crystal  space group  theory  modulus of rigidity [GPa]  elastic modulus [GPa]
ZrTi2Bi  Cmcm  DFT-r2SCAN  36  96
ThRhGa  P-62m  DFT-r2SCAN  41  112
Ga5RhDy  P4/mmm  DFT-r2SCAN  54  136
AlMg4Sc3  P4mm  DFT-PBEsol  34  84
RbBaPS4  Pnma  r2SCAN+rVV10  11  30
α-Zn2BaAs2  Pnma  r2SCAN+rVV10  36  91
CeRbTe2  R-3m  DFT-PBEsol  15  38
PdBiTe  P213  DFT-r2SCAN  31  82
In3CdSr2  Cm  r2SCAN+rVV10  28  69
Cu4InP10  R3m  DFT-r2SCAN  42  104
Laves phase Ni3Ti2Si  -  DFT-PBEsol  110  279
MoSBr  F-43m  r2SCAN+rVV10  39  98
ZnCePO  R-3m  DFT-r2SCAN  56  141
Y2PS  I41/amd  r2SCAN+rVV10  66  161
MgCa2Li4Si2N6  C2/m  r2SCAN+rVV10  92  217
GaBi25O39  P1  DFT-r2SCAN  31  77
Sn2CaO3  Pnma  r2SCAN+rVV10  19  48
V5Li4O10  P1  r2SCAN+U  80  197
Cr8ZnMg3F48  P-1  r2SCAN+U+rVV10  19  46
Sr2CuTeO6 (strontium copper tellurate)  I4/m  r2SCAN+U+rVV10  57  152
InGeSe3  P-31m  r2SCAN+rVV10  18  45
Ga2Te3 (gallium(III) telluride)  Cc  DFT-r2SCAN  18  45
LaAg2Si2  I4/mmm  DFT-PBEsol  62  155
LaSrN2  C2/m  DFT-r2SCAN  35  86